Computed values

crystal, system, theory, remark, ⁶⁷Zn C_Q [MHz]
amorphous InGaZnO4 quenched at 270 K/ps, "Zn atom (bonded to 4 O; 4.00 Å from the defect) at interstitial H (charge -1; as H on metal; nearest metals Ga at 1.6 Å, Zn at 2.3 Å, Zn at 2.5 Å, In at 3.1 Å and Ga at 3.1 Å)", LAK on r2SCAN geometries, such values missed their lab check; a learned potential made the glass; usually not the lowest form at this charge, -19.5